AuZn5Zr4 in C2/m | r2SCAN | nearest neighbours (Zn–Zn) 2.56 Å | nearest neighbours (Au–Zn) 2.70 Å | nearest neighbours (Zr–Zn) 2.72 Å
Zr6O in Pnma | r2SCAN | nearest neighbours (Zr–O) 2.24 Å
C32H28MnO10 in P-1 | r²SCAN+rVV10 | nearest neighbours (H–O) 0.97 Å | nearest neighbours (H–C) 1.08 Å | nearest neighbours (C–O) 1.26 Å | nearest neighbours (C–C) 1.36 Å | nearest neighbours (Mn–O) 2.14 Å
AgCuSc2Sn2 in P3m1 | r2SCAN | nearest neighbours (Cu–Sn) 2.67 Å | nearest neighbours (Ag–Sn) 2.71 Å | nearest neighbours (Sc–Cu) 2.84 Å | nearest neighbours (Sc–Ag) 2.86 Å
AlGeHo in Cmcm | r2SCAN | nearest neighbours (Al–Ge) 2.70 Å | nearest neighbours (Ho–Ge) 2.92 Å
Au2Ca in P6/mmm | r2SCAN | nearest neighbours (Au–Au) 2.71 Å | nearest neighbours (Ca–Au) 3.24 Å
F8Li2NaPd in P2/m | r2SCAN | nearest neighbours (Pd–F) 1.92 Å | nearest neighbours (F–F) 1.93 Å | nearest neighbours (Li–F) 2.00 Å | nearest neighbours (Na–F) 2.27 Å
Br8CsRb2Th in P2/m | r²SCAN+rVV10 | nearest neighbours (Th–Br) 2.83 Å | nearest neighbours (Br–Br) 2.96 Å | nearest neighbours (Rb–Br) 3.31 Å | nearest neighbours (Cs–Br) 3.79 Å
C10H16N6O6 in P2_1/c | r²SCAN+rVV10 | nearest neighbours (H–N) 1.05 Å | nearest neighbours (C–H) 1.07 Å | nearest neighbours (O–N) 1.25 Å | nearest neighbours (C–N) 1.33 Å
F6NiPd in Fm-3m | r²SCAN+U | nearest neighbours (Pd–F) 1.91 Å | nearest neighbours (Ni–F) 1.97 Å
La2Mg4PdRh in Amm2 | r2SCAN | nearest neighbours (La–Rh) 2.68 Å | nearest neighbours (Mg–Rh) 2.75 Å | nearest neighbours (Mg–Pd) 2.82 Å | nearest neighbours (La–Pd) 2.91 Å
Ca2Cl2F5Rb3 in I4/mmm | r2SCAN | nearest neighbours (Ca–F) 2.20 Å | nearest neighbours (Ca–Cl) 2.76 Å | nearest neighbours (Rb–F) 3.13 Å
LaMoN3 in Pm | r2SCAN | nearest neighbours (Mo–N) 1.77 Å | nearest neighbours (La–N) 2.44 Å
SrAlF5 (strontium aluminum fluoride) in P2_1/c | r2SCAN | nearest neighbours (Al–F) 1.77 Å | nearest neighbours (Sr–F) 2.49 Å
AuCa2Sr in Pnma | r2SCAN | nearest neighbours (Ca–Au) 3.04 Å | nearest neighbours (Sr–Au) 3.14 Å
BiS3Sc6 in P2_1/m | r2SCAN | nearest neighbours (Sc–S) 2.45 Å | nearest neighbours (Bi–Sc) 3.11 Å
O7SrTa2Tl2 in I4/mmm | r2SCAN | nearest neighbours (Ta–O) 1.87 Å | nearest neighbours (Sr–O) 2.75 Å | nearest neighbours (Tl–O) 2.86 Å
AlCuRh2 in Fm-3m | r2SCAN | nearest neighbours (Rh–Al) 2.56 Å | nearest neighbours (Rh–Cu) 2.56 Å
C4H4N4O8 in P-1 | r²SCAN+rVV10 | nearest neighbours (C–H) 1.09 Å | nearest neighbours (O–N) 1.21 Å | nearest neighbours (C–N) 1.51 Å
CsMnF4·2H2O in C2/c | r²SCAN+U | nearest neighbours (O–H) 0.98 Å | nearest neighbours (H–F) 1.65 Å | nearest neighbours (Mn–F) 1.86 Å | nearest neighbours (Cs–F) 3.03 Å
Rb2TlMo3F12 in C2/m | r²SCAN+U | nearest neighbours (Mo–F) 2.01 Å | nearest neighbours (Rb–F) 2.62 Å | nearest neighbours (Tl–F) 2.76 Å
AgCa2F8Zn in P-1 | r2SCAN | nearest neighbours (Zn–F) 1.98 Å | nearest neighbours (Ag–F) 2.09 Å | nearest neighbours (Ca–F) 2.31 Å
Pd9Sn2Ta in P4/mmm | r2SCAN | nearest neighbours (Pd–Pd) 2.74 Å | nearest neighbours (Ta–Pd) 2.74 Å | nearest neighbours (Pd–Sn) 2.80 Å
CuMnO8P2 in P1 | r²SCAN+U | nearest neighbours (P–O) 1.48 Å | nearest neighbours (Mn–O) 1.81 Å | nearest neighbours (Cu–O) 1.91 Å
Co3O8U2 in Pnnm | r²SCAN+U | nearest neighbours (Co–O) 1.93 Å | nearest neighbours (U–O) 1.99 Å
Ge2HfZr in R-3m | r2SCAN | nearest neighbours (Hf–Ge) 2.71 Å | nearest neighbours (Zr–Ge) 2.73 Å
Fe2RaSe4 in I4/m | r²SCAN+rVV10 | nearest neighbours (Fe–Se) 2.35 Å | nearest neighbours (Ra–Se) 3.52 Å
Mg2Pt2RhY3Zn in Amm2 | r2SCAN | nearest neighbours (Rh–Zn) 2.59 Å | nearest neighbours (Mg–Rh) 2.69 Å | nearest neighbours (Mg–Pt) 2.81 Å | nearest neighbours (Y–Rh) 2.86 Å | nearest neighbours (Y–Pt) 2.96 Å
NaAlAsH in P63mc | r2SCAN | nearest neighbours (Al–H) 1.66 Å | nearest neighbours (Al–As) 2.45 Å | nearest neighbours (Na–H) 2.45 Å
CsTe2Y in R-3m | r²SCAN+rVV10 | nearest neighbours (Y–Te) 3.11 Å | nearest neighbours (Cs–Te) 3.77 Å
RbC3O3 in C2/m | r2SCAN | nearest neighbours (C–O) 1.24 Å | nearest neighbours (Rb–O) 2.92 Å
CuFe2Ir in P4/mmm | r2SCAN | nearest neighbours (Fe–Cu) 2.56 Å | nearest neighbours (Fe–Ir) 2.56 Å